LiTaNb$_{2}$O$_{8}$ (Cm)
functional: r2SCAN+D3(BJ)-ATM
remark: doubtful
harmonic mean of the directional hole effective masses: 3.788 m_e

Ba$_{3}$O$_{2}$Te (P$\bar{3}$m1)
functional: LDA
harmonic mean of the directional hole effective masses: 0.525 m_e

ordered AlP$_{0.8}$Sb$_{0.2}$ (I$\bar{4}$)
functional: rev-vdW-DF2
harmonic mean of the directional hole effective masses: 0.334 m_e

Mg$_{4}$P$_{6}$As$_{12}$S (I$\bar{4}$3m)
functional: PBEsol
remark: doubtful: the gap is so narrow that the bands may be inverted
harmonic mean of the directional hole effective masses: 0.610 m_e